Calculated properties

Crystal  Case  Functional  Remark  Segregation energy from the ninth atomic layer to the third atomic layer (negative if favourable) [eV]  Segregation energy from the ninth atomic layer to the fifth atomic layer (negative if favourable) [eV]  Segregation energy from the ninth atomic layer to the seventh atomic layer (negative if favourable) [eV]
GaP(001) 2×2 surface under H coverage  neutral Se atom on P's site, 1 H atom per dimer, A_cell = 1.18 nm²  RPBE//r2SCAN+rVV10  r2SCAN+rVV10 missed its lab check  -0.31  -0.08  -0.10
clean GaAs(001)-c(4×4)β, strained by +3.0% in its plane  neutral Al atom on Ga's site, A = 1.35 nm² per surface cell  rev-vdW-DF2//r2SCAN+rVV10  r2SCAN+rVV10 missed its lab check  0.05  0.00  0.00